Q: What does vdW-DF3-opt2 give for TaPd3 (P6_3/mmc)?
A: The electronic DOS in a window of about ±0.2 eV centered on the Fermi energy is 0.486 states/eV per atom.